r2SCAN gives the LaHfNbN3 (1 0 0) surface (space group P2_1/m) (5.6-Å-thick slab) an electron work function of 2.64 eV. optPBE-vdW gives Ag substituting for Mg in half-Heusler MgNiSb (space group F-43m) (1 in 8) a substitutional energy of 1.30 eV. HSE06 predicts that Cd2Zn2S3Se (space group Cm) has a volume of 23.4 Å3/atom. vdW-DF2 predicts that a Mo-for-Mn substitution (Mo_Mn) in MnFeAs (space group F-43m) (1 out of 8) (remark: doubtful) has a substitutional energy of -0.41 eV. r2SCAN+SOC predicts that the (11-20) surface of CaHSBr (space group P63mc) (8.7 Å film) (remark: doubtful: it includes the strain energy of another functional's geometry) has a surface energy of 0.33 J m-2. LDA predicts that a P-for-S substitution (P_S) (site 1 of 5) in a sheet of TiSn4S5Se5 (1 out of 10) has an electron work function of 6.11 eV. HSE06 predicts that a Cd-for-Ga substitution (Cd_Ga) in Ba2InGaO5 (space group Ima2) (1 out of 4) (remark: doubtful: the run may have ended in a false, metastable or unconverged electronic or spin state) has a theoretical energy separation between the highest filled and lowest empty states of 0.000 eV, a total magnetization of the cell of 0.500 μB and a largest atomic spin magnetic moment of 0.153 μB. HISS predicts that K2Pd2CoS4 (space group Fmmm) has a largest atomic spin magnetic moment of 1.061 μB. HSE06 gives Sc2PdGa3 (space group P6_3/mmc) (remark: doubtful: it includes the strain energy of another functional's geometry) a heat of formation of -0.78 eV/atom. LDA predicts that a Nb-for-Hf substitution (Nb_Hf) in HfRu2FeC (space group P2/m) (1 out of 6) (remark: doubtful: it includes the strain energy of another functional's geometry) has a substitutional energy of 1.23 eV. r2SCAN+SOC gives Pb substituting for Pd in PdCu3N (space group Pm-3m) (1 in 8) a substitutional energy of 2.27 eV. HSE06 gives Fe4Co3 (space group I4/mmm) a D(E) averaged from about 0.2 eV below to about 0.2 eV above EF of 0.168 states/eV per atom, a spin polarisation near the Fermi level of 31.94 % and a largest atomic spin magnetic moment of 3.293 μB. AM05 gives the neutral N interstitial (N_i) in La2RhSi3 (space group P6/mmm) (24-atom simulation cell) a D(E) averaged from about 0.4 eV below to about 0.4 eV above EF of 0.445 states/eV per atom. v2-sregTM gives Sb substituting for P in TiP2O6F2 (space group P-3) (1 in 6) a theoretical widest gap in the density of states around EF of 3.168 eV and a theoretical energy separation between the highest filled and lowest empty states of 3.168 eV. LDA gives Mg12B23C (space group R32) (far configuration) a D(E) averaged from about 0.4 eV below to about 0.4 eV above EF of 0.216 states/eV per atom. HISS gives the BaAlSnH (11-20) surface (space group P3m1) (11.4-Å-thick slab) a conduction band minimum below the vacuum level of 3.26 eV.